When Sr2Ca2Si3GeN4 (Pm) is calculated with HSE06 hybrid DFT (remark: doubtful: it includes the strain energy of another functional's geometry), the E_f is -0.66 eV atom⁻¹.

We ran GAM on Ge3S2I2 (C2/m) (remark: doubtful: it includes the strain energy of another functional's geometry) and found that its E_f is -0.22 eV atom⁻¹.

When Ta2RuCo2Ni3 (Amm2) is calculated with r2SCAN meta-GGA, the E_f is -0.25 eV atom⁻¹.

When CdHg6SeS6 (Imm2) is calculated with r2SCAN+D3(BJ)-ATM+SOC (remark: doubtful: it includes the strain energy of another functional's geometry), the E_f is -0.36 eV atom⁻¹.